Calculated properties

Task: estimate the r2SCAN meta-GGA result for Sn2Pb2SSe3 in Pmm2, no. 25.
Answer: cell length a 4.253 angstrom, unit-cell edge length b 6.083 angstrom, lattice constant c 8.653 angstrom, density 6.830 g/cc, mean nearest-neighbor separation 2.912 angstrom and d_min(Se–first shell) 2.924 angstrom

Q: What does r2SCAN+rVV10 give for Mo2WSe2Te4 in P3m1, no. 156 (+1% biaxial strain in the (0001) plane)?
A: The cell length a is 3.486 angstrom, the lattice constant c is 21.39 angstrom, the density is 7.702 g/cc, the mean nearest-neighbor separation is 2.665 angstrom, the d_min(Te–first shell) is 2.710 angstrom and the maximum first-shell bond length around tellurium is 2.711 angstrom.

Q: What does r2SCAN meta-GGA give for CuIr2Ta in I4/mmm, no. 139 (+1.6% biaxial strain in the (001) plane)?
A: The cell length a is 4.076 angstrom, the lattice constant c is 7.021 angstrom, the density is 17.91 g/cc, the mean nearest-neighbor separation is 2.690 angstrom, the d_min(Ir–first shell) is 2.690 angstrom and the maximum first-shell bond length around iridium is 2.882 angstrom.

Task: estimate the r2SCAN meta-GGA result for SnCaF6 in Fm-3m, no. 225.
Answer: cell length a 8.427 angstrom, density 3.028 g/cc and mean nearest-neighbor separation 2.003 angstrom

Task: estimate the r2SCAN meta-GGA result for ZnCoMn2 in P4mm, no. 99 (at 5 GPa).
Answer: cell length a 2.945 angstrom, lattice constant c 5.820 angstrom, density 7.705 g/cc, mean nearest-neighbor separation 2.489 angstrom, d_min(Co–first shell) 2.433 angstrom and maximum first-shell bond length around cobalt 2.945 angstrom

Task: estimate the r2SCAN meta-GGA result for Mo2Si3C5 in R3m, no. 160 (-1.5% uniaxial strain along [0001]).
Answer: cell length a 3.110 angstrom, lattice constant c 40.31 angstrom, density 4.961 g/cc, mean nearest-neighbor separation 1.912 angstrom, d_min(Si–first shell) 1.874 angstrom and maximum first-shell bond length around silicon 1.926 angstrom

Task: estimate the r2SCAN meta-GGA result for stannite ZnCu2GeSe4.
Answer: cell length a 5.579 angstrom, lattice constant c 11.19 angstrom, density 5.541 g/cc, mean nearest-neighbor separation 2.405 angstrom, d_min(Se–first shell) 2.392 angstrom and maximum first-shell bond length around selenium 2.477 angstrom
In the lab, it shows a = 5.62, c = 11.06 Å (stannite) and a density of 5.54 g/cm³ (tetragonal stannite, calculated from X-ray cell).

Task: estimate the r2SCAN meta-GGA result for Ti3C in Immm, no. 71.
Answer: cell length a 3.082 angstrom, unit-cell edge length b 4.172 angstrom, lattice constant c 9.083 angstrom, density 4.425 g/cc and mean nearest-neighbor separation 2.093 angstrom

Task: estimate the r2SCAN meta-GGA result for Al3AgAs2Se2 in P-4m2, no. 115.
Answer: cell length a 3.988 angstrom, lattice constant c 11.95 angstrom, density 4.338 g/cc and mean nearest-neighbor separation 2.463 angstrom

Task: estimate the r2SCAN meta-GGA result for La2Y2PSbBi2 in P2/m, no. 10 (+2.4% biaxial strain in the (100) plane).
Answer: cell length a 7.634 angstrom, unit-cell edge length b 4.544 angstrom, lattice constant c 7.970 angstrom, density 6.585 g/cc, mean nearest-neighbor separation 3.130 angstrom and d_min(La–first shell) 3.074 angstrom

Task: estimate the r2SCAN+D3(BJ) result for VSe2 in R3m (at 3 GPa).
Answer: cell length a 3.295 angstrom, lattice constant c 18.20 angstrom, density 6.082 g/cc, mean nearest-neighbor separation 2.469 angstrom, d_min(V–first shell) 2.467 angstrom and maximum first-shell bond length around vanadium 2.473 angstrom

Task: estimate the r2SCAN meta-GGA result for Pb2GeSiO8 in C2/m, no. 12.
Answer: cell length a 9.278 angstrom, unit-cell edge length b 6.153 angstrom, lattice constant c 4.682 angstrom, density 7.992 g/cc, mean nearest-neighbor separation 1.872 angstrom and cell angle beta (conventional cell) 91.28 degrees

Q: What does r2SCAN meta-GGA give for Fe3PdC in Pm-3m?
A: The cell length a is 3.867 angstrom, the density is 8.210 g/cc and the mean nearest-neighbor separation is 2.094 angstrom.

Task: estimate the r2SCAN meta-GGA result for cristobalite-type GeO2 in P41212, no. 92 (+1% biaxial strain in the (110) plane).
Answer: cell length a 4.994 angstrom, lattice constant c 7.185 angstrom, density 3.879 g/cc, mean nearest-neighbor separation 1.745 angstrom, d_min(Ge–first shell) 1.745 angstrom and maximum first-shell bond length around germanium 1.746 angstrom
When unstrained GeO2 (amorphous, glass) is measured, the density is 3.65 g/cm³. When unstrained GeO2 (α-cristobalite type, P41212) is measured, a = 4.99, c = 7.06 Å.

Task: estimate the HSE06 hybrid DFT result for AlGaIn3P5 in Cm, no. 8 (at 4 GPa).
Answer: cell length a 13.22 angstrom, unit-cell edge length b 3.977 angstrom, lattice constant c 9.766 angstrom, density 4.427 g/cc and mean nearest-neighbor separation 2.385 angstrom

Task: estimate the r2SCAN meta-GGA result for AlAg5 in P4/mmm, no. 123 (at 3 GPa).
Answer: cell length a 2.889 angstrom, lattice constant c 11.84 angstrom, density 9.517 g/cc, mean nearest-neighbor separation 2.809 angstrom, d_min(Ag–first shell) 2.747 angstrom and maximum first-shell bond length around silver 2.906 angstrom

Task: estimate the HSE06 hybrid DFT result for NaInSnF6 in P312 (+0.5% biaxial strain in the (0001) plane).
Answer: cell length a 5.878 angstrom, lattice constant c 5.740 angstrom, density 3.582 g/cc, mean nearest-neighbor separation 2.113 angstrom, d_min(Na–first shell) 2.343 angstrom and maximum first-shell bond length around sodium 2.343 angstrom

Q: What does r2SCAN meta-GGA give for CsH2P in Amm2, no. 38?
A: The cell length a is 4.978 angstrom, the unit-cell edge length b is 6.107 angstrom, the lattice constant c is 5.925 angstrom, the density is 3.059 g/cc, the mean nearest-neighbor separation is 1.909 angstrom and the average distance between P and its 2 nearest neighbours is 1.431 angstrom.

Task: estimate the r2SCAN meta-GGA result for B3N2P in C222, no. 21.
Answer: cell length a 3.964 angstrom, unit-cell edge length b 11.84 angstrom, lattice constant c 3.962 angstrom, density 3.266 g/cc and mean nearest-neighbor separation 1.676 angstrom

Q: What does r2SCAN meta-GGA give for SnCu2S3 in Imm2, no. 44 (at 6 GPa)?
A: The cell length a is 3.793 angstrom, the unit-cell edge length b is 11.24 angstrom, the lattice constant c is 5.254 angstrom, the density is 5.070 g/cc, the mean nearest-neighbor separation is 2.263 angstrom and the d_min(Cu–first shell) is 2.236 angstrom.
As measured, SnCu2S3 (cubic, F-43m) at ambient pressure has a density of 4.68 g/cm³ (experimental, not X-ray).

Q: What does r2SCAN meta-GGA give for CaMgZn2Al in I-4m2 (+0.75% biaxial strain in the (001) plane)?
A: The cell length a is 4.315 angstrom, the lattice constant c is 11.14 angstrom, the density is 3.555 g/cc, the mean nearest-neighbor separation is 2.701 angstrom, the d_min(Zn–first shell) is 2.444 angstrom and the maximum first-shell bond length around zinc is 2.665 angstrom.

Task: estimate the r2SCAN meta-GGA result for Ag2HgSnS4 in I-42m (+1% uniaxial strain along [001]).
Answer: cell length a 5.731 angstrom, lattice constant c 12.06 angstrom, density 5.561 g/cc, mean nearest-neighbor separation 2.476 angstrom, d_min(Ag–first shell) 2.549 angstrom and maximum first-shell bond length around silver 2.549 angstrom
In the lab, unstrained Ag2HgSnS4 (orthorhombic) shows a density of 5.774 g/cm³ (calculated from lattice parameters, X-ray).

Q: What does HSE06 hybrid DFT give for WNa2O4 in I-42m, no. 121?
A: The cell length a is 5.619 angstrom, the lattice constant c is 8.528 angstrom, the density is 3.625 g/cc and the mean nearest-neighbor separation is 1.934 angstrom.

Task: estimate the r2SCAN meta-GGA result for Zn2Cd2Be3Se7 in R3m, no. 160.
Answer: cell length a 3.927 angstrom, lattice constant c 68.87 angstrom, density 5.066 g/cc and mean nearest-neighbor separation 2.341 angstrom